r2SCAN+rVV10 predicts that TlTaBr5Cl3 [P1] has a volume per atom of 29.4 A^3/atom.
r2SCAN+rVV10 predicts that LiTaN2 [I41/amd] has an E$_f$ of -1.32 eV atom⁻¹.
r²SCAN predicts that NiHfS2 [P3m1] has a mass per unit volume of 7.48 g/cm³ and a cohesive energy of 5.55 eV atom⁻¹.
r²SCAN predicts that HfNiRh$_5$Sc [P4/mmm, #123] has an E$_f$ of -0.66 eV atom⁻¹.
r²SCAN predicts that CLiNS [C2/m, #12] has a volume per atom of 16.9 A^3/atom.
r²SCAN gives Ba5Ge3 [I4/mcm] a transport spin polarization (negative if minority spins dominate) of 0.0 %, a smallest principal value of the plasma frequency tensor of 0.85 eV, a free-carrier plasma frequency along the direction where it is highest of 1.50 eV, a resistivity × mean free path (ρλ) of 92.6 10⁻¹⁶ Ω m², a minimum ρλ over the transport axes of 74.0 10⁻¹⁶ Ω m² and a resistivity scaling figure of merit ρ$_0$ × λ (worst axis) of 186.7 10⁻¹⁶ Ω m².
r²SCAN predicts that ZrVO3(PO4) [P21/c] has a volume per atom of 18.7 A^3/atom.
r²SCAN predicts that B$_2$F$_2$O$_3$Pb [P3, #143] has an E$_f$ of -2.54 eV atom⁻¹.
anisotropic Eliashberg theory in PBEsol gives Th2Al [I4/mcm] a critical temperature within the anisotropic Migdal–Eliashberg formalism of 1.3 K. Experimentally, it has a superconducting temperature of 0.1 K (C16 (Al2Cu type)).
r²SCAN predicts that C$_2$ILa$_2$ [C2/c, #15] has a mass per unit volume of 5.90 g/cm³, an energy relative to the most stable decomposition products of 36 meV per atom, a cohesive energy of 5.74 eV atom⁻¹ and a total DOS at the Fermi energy of 0.42 per eV per atom.
GGA-PBEsol gives RhBe2 [Cmcm] a mass per unit volume of 6.87 g/cm³ and a total DOS at the Fermi energy of 0.19 per eV per atom. Experiment gives RhBe2 (phase not stated) a density of 6.775 g/cm³ (X-ray density).
r2SCAN with spin-orbit coupling gives ILuSe [Pmmn, #59] a valley splitting energy at the top of the valence band with the r2SCAN meta-GGA of 0.000 meV.
r2SCAN+rVV10 predicts that MgNa$_4$O$_{12}$W$_3$ [Cc, #9] has a mass per unit volume of 5.17 g/cm³, an energy relative to the most stable decomposition products of 38 meV per atom and a cohesive energy of 5.71 eV atom⁻¹.
a switching path (energies and Berry phases in r2SCAN) gives AcCsGeSe$_4$ [P2$_1$, #4] an intrinsic ferroelectric switching field E$_{sw}$ of 3.2 MV/cm.
r2SCAN+rVV10 gives BeInO$_4$P [Pna2$_1$, #33] a d$_h$ of 5.7 pC/N, a largest shear component of the piezoelectric tensor d$_{ij}$ of 8.6 pC/N and a maximum thickness-shear electromechanical coupling coefficient k² of 1.9 %.
r2SCAN+rVV10 gives B$_3$BiS$_6$ [R3, #146] a magnetic moment per atom of 0.00 Bohr magnetons per atom.